Calculated properties

In₂AlGaN₄ [Pm] was studied in DFT (PBE), where its energy of mixing from InGaN2 and InAlN2 in the Pm structure equals 1.037 meV/atom.